Crystal; System; Method; Remark; ΔE of ligand uptake [eV]
amorphous HfO2 with 6.7 F/nm²; reaction Hf(CH3)2* + F* + CH4(g) → Hf(CH3)3* + HF(g) at a top Hf atom (originally bonded to 5 F and 1 O), 1.19 nm² surface cell; RPBE//r²SCAN+rVV10; "not checked against measurements; a state may be metastable; one patch of a glass that a learned potential made; the surface is metastable, as it has a lower form"; 2.94